Task: estimate the rVV10 result for Al2B2PN3 (P-6m2) (remark: doubtful: the cell and its end members may not have kept one structure).
Answer: energy of mixing from AlBN2 and AlBP2 in the P-6m2 structure 1174 meV/atom

Task: estimate the rVV10 result for Al2B2P3N (P-6m2) (remark: doubtful: the cell and its end members may not have kept one structure).
Answer: energy of mixing from AlBN2 and AlBP2 in the P-6m2 structure 6.561 meV/atom